DFT results

Compound	Case	Method	Remark	Result
Ru (0001), bare	reaction [CHO2]* + Hf(NMe2)4 → NMe2* + [CHO2]Hf(NMe2)3* (Hf(NMe2)4 = tetrakis(dimethylamido)hafnium) at a full inhibitor layer of HCOOH (bound by HCOOH → CHO2* + ½ H2; 7.6 per nm²), cell footprint 1.57 nm²	r2SCAN+rVV10	an inhibitor lifts off the surface, over an unknown barrier; includes a rearrangement of the surface	transition-state Hf–O distance (reacting atoms) 2.13 angstrom; transition-state Hf–N distance (reacting atoms) 2.77 angstrom; transition-state N–Ru distance (reacting atoms) 2.88 angstrom
W (110), bare	reaction [C5H7O2]* + HfCl4 → Cl* + [C5H7O2]HfCl3* at a full inhibitor layer of acetylacetone (enol) (bound by Hacac → C5H7O2* + ½ H2; 2.7 per nm²), cell footprint 1.48 nm²	r2SCAN+rVV10	an unconfirmed saddle	transition-state Hf–O distance (reacting atoms) 3.33 angstrom; transition-state Hf–Cl distance (reacting atoms) 2.39 angstrom; transition-state Cl–W distance (reacting atoms) 2.74 angstrom
dried amorphous SiO2, with strained, exposed Si and 1.4 free OH per nm²	reaction HfCl4 → HfCl3* + Cl* at a full inhibitor layer of aniline (bound by aniline → C6H6N* + H*; 1.4 per nm²), less one molecule per cell,, 1.45 nm² cell	r2SCAN+rVV10	one patch of a glass that a learned potential made; the slab has a lower form	transition-state Hf–O distance (reacting atoms) 2.06 angstrom; transition-state Cl–Si distance (reacting atoms) 3.07 angstrom; transition-state Hf–Cl distance (reacting atoms) 2.48 angstrom; transition-state O–Si distance (reacting atoms) 3.19 angstrom
amorphous Si3N4 with surface densities of 4.3 NH2 and 4.3 NH per nm²	reaction [CHO2]* + Hf(NMe2)4 → NMe2* + [CHO2]Hf(NMe2)3 (Hf(NMe2)4 = tetrakis(dimethylamido)hafnium) at a full inhibitor layer of HCOOH (bound by HCOOH + NH2* → CHO2* + NH3; 4.3 per nm²), cell footprint 1.16 nm²	r2SCAN+rVV10	an unconfirmed saddle; one patch of a glass that a learned potential made; other bonds change too; the slab has a lower form	transition-state Hf–O distance (reacting atoms) 2.23 angstrom; transition-state N–Si distance (reacting atoms) 1.70 angstrom; transition-state Hf–N distance (reacting atoms) 3.73 angstrom; transition-state O–Si distance (reacting atoms) 2.26 angstrom